HSEsol predicts that InScEr2O (space group P4/mmm) has a net magnetic moment μ of 1.23 μ_B/atom.
DFT (PBEsol) gives MnCaSi2O6 (space group R-3) (under uniaxial strain of -3% in the [11-20] direction, other dimensions fixed) a net magnetic moment μ of 0.50 μ_B/atom.
v2-sregTM predicts that InCoSc2 (space group P4/mmm) (-1% (100) biaxial strain) has a net magnetic moment μ of 0.22 μ_B/atom.
BLYP gives GaFeCo2 (space group P4/mmm) a net magnetic moment μ of 1.25 μ_B/atom. In the lab, GaFeCo2 (Fm-3m) shows a saturation moment per atom of 1.29 μB (at 4.2 or 5 K).
HISS predicts that Bi2TmO4Br (space group P4/mmm) (+1.5% (001) biaxial strain, out-of-plane dimension fixed) has a net magnetic moment μ of 0.25 μ_B/atom.
r2SCAN meta-GGA predicts that Pt2VS6 (space group C2/m) (keeping the SnPt2S6 lattice) has a net magnetic moment μ of 0.12 μ_B/atom.
DFT-LDA predicts that Sn3VSe8 (space group P2/m) has a net magnetic moment μ of 0.06 μ_B/atom.
r2SCAN meta-GGA predicts that Pd2CuCo9 (space group Immm) has a net magnetic moment μ of 1.50 μ_B/atom.
DFT (PBEsol) predicts that Ta2Ti2CN3 (space group P3m1) (on the lattice of Ta2W2CN3) has a net magnetic moment μ of 0.14 μ_B/atom.
LDA (VWN) gives V2TiS4Se2 (space group P-3m1) a net magnetic moment μ of 0.15 μ_B/atom.
rVV10+SOC predicts that GeV2S4Se2 (space group P-3m1) has a net magnetic moment μ of 0.21 μ_B/atom.
r2SCAN+SOC predicts that L12 Co3Ti (remark: doubtful) has a net magnetic moment μ of 0.69 μ_B/atom.
optB86b-vdW+SOC predicts that Fe3Co4Ga (space group P4/mmm) has a net magnetic moment μ of 1.77 μ_B/atom.
v2-sregTM gives Ga2Mn (space group P4/mmm) a net magnetic moment μ of 0.59 μ_B/atom.
DFT-LDA gives Fe4CoGa (space group P4/mmm) a net magnetic moment μ of 1.76 μ_B/atom.
DFT (PBEsol) gives gadolinium disilicate (Gd2Si2O7) (space group C2/m) (+0.75% (100) biaxial strain) a net magnetic moment μ of 1.27 μ_B/atom.
r2SCAN+rVV10 predicts that NiGa2S4 (space group C2/m) has a net magnetic moment μ of 0.00 μ_B/atom.
DFT-LDA gives InMn2AgTe4 (space group I-42m) (+1.5% (001) biaxial strain) a net magnetic moment μ of 0.00 μ_B/atom.
HSE06 hybrid DFT predicts that RhPtFeGe (space group F-43m) (remark: doubtful: the run may have ended in a false, metastable or unconverged electronic or spin state) has a net magnetic moment μ of 1.01 μ_B/atom.
r2SCAN meta-GGA gives MnCaF6 (space group R-3) (under uniaxial strain of -3% in the [0001] direction) a net magnetic moment μ of 0.38 μ_B/atom.
mBEEF gives Mn2CoZn (space group P4mm) (+1.5% biaxial strain in the (100) plane) a net magnetic moment μ of 2.29 μ_B/atom.
PBEsol+SOC gives CrFeB2 (space group Amm2) a net magnetic moment μ of 0.55 μ_B/atom.
DFT (PBEsol) gives SnMnCu2SSe3 (space group Cm) a net magnetic moment μ of 0.59 μ_B/atom.
PBEsol+SOC gives ZnPtCoZr (space group F-43m) a net magnetic moment μ of 0.24 μ_B/atom.